First-principles data

When Cs2KCo3Se6 (space group C2/m) (+2.4% biaxial strain in the (100) plane, other dimensions held) is calculated with MACE-MPA-0 (machine-learned potential), the lowest q = 0 optical phonon frequency ν_opt (minus sign if imaginary) is 24.01 cm^-1.
When Pb3GeTe8 (space group P422) is calculated with PBEsol, the mean atomic volume is 30.8 Å³/atom.
When BaScCuSe3 (space group Cmcm) is calculated with r2SCAN, the lowest q = 0 optical phonon frequency ν_opt (minus sign if imaginary) is 54.94 cm^-1, the orientation-averaged phonon thermal conductivity at 300 K is 2.341 W/mK and the average κL at 300 K (isotopically pure) is 2.363 W/mK.
When MgLa2TiO6 (space group C2/m) (uniaxially strained by +1.2% along [001]) is calculated with PBEsol, the calculated direct band gap is 3.329 eV.